Calculated properties

Q: What does hybrid DFT (HSE06) give for CaLaRu2Sn2 (space group P4mm) (+4.5% biaxial strain in the (001) plane) (remark: without LO-TO splitting)?
A: The highest phonon wavenumber at q = 0 (without LO–TO splitting) is 201 cm⁻¹.